Ir(111), with a quarter layer of O in fcc hollows (2×2), surface Ir atom (bonded to O and 9 Ir, and to C of the adsorbate; 1.0 Å below the adsorbate-free surface's top heavy atom; one of 2 alike) beside intact adsorbed dicobalt hexacarbonyl tert-butylacetylene, coverage 0.98 per nm² | r2SCAN+rVV10 (remark: at best metastable, as a reacted form is lower) | Ir-O bond distance: 2.05 angstrom | shortest Ir–Ir bond: 2.63 angstrom | d_max(Ir–Ir): 2.95 angstrom | interatomic distance of the Ir-C bond (substrate to adsorbate): 2.09 angstrom